Calculated properties

| Compound | Space group | Case | Method | Result |
|---|---|---|---|---|
| NbSi5C6 | P3m1 | -1.6% (0001) biaxial strain | PBEsol | density of states within about 0.4 eV of the Fermi level 0.205 states/eV per atom; energy relative to the unstrained cell 10.45 meV/atom; mean in-plane stress, positive in tension -9.014 GPa |
| Pb2RuNbO6 | P4/mbm | - | PBEsol | density of states within about 0.4 eV of the Fermi level 0.333 states/eV per atom; spin polarisation near the Fermi level -36.91 %; largest spin moment on one atom 0.648 μB |